Calculated properties

Task: estimate the PBE result for FeNi5O6 (C2/m) (-1% biaxial strain parallel to (001)) (remark: not the ground state; doubtful).
Answer: net spin moment 1.15 μ_B/atom

Task: estimate the LDA result for Sn2GeSiTe8 (P-42m).
Answer: density of states within about 0.4 eV of the Fermi energy 0.592 states/eV per atom

Task: estimate the PBE result for IrNi7Si4 (P-3m1).
Answer: E_f -0.50 eV per atom

Task: estimate the PBEsol result for GaAlN2 (Pmn21) (+3% biaxial strain parallel to (100)).
Answer: volume per atom 11.4 Å3/atom

Q: What does PBE+U give for LiCoP2O7 (P1)?
A: The volume per atom is 10.6 Å3/atom.

Task: estimate the rSCAN result for ScNbN2Br2 (P-6m2).
Answer: volume per atom 18.9 Å3/atom

Q: What does r²SCAN give for RuPtGeSi (Pmn21)?
A: The ρ_calc is 11.12 g/cm³, the avg. NN distance rNN is 2.447 Å, the length of lattice vector a is 3.251 Å, the lattice parameter b is 5.662 Å, the lattice parameter c is 6.440 Å and the mean Ru-site bond distance (CN = 10) is 2.699 Å.

Task: estimate the SevenNet-l3i5 (machine-learned potential) result for Cs4RuPtF12 (P-3m1).
Answer: G_Hill 6.29 GPa, Hill Young's modulus EH 16.80 GPa, C11 35.71 GPa, C12 15.51 GPa, C13 10.15 GPa and C33 19.30 GPa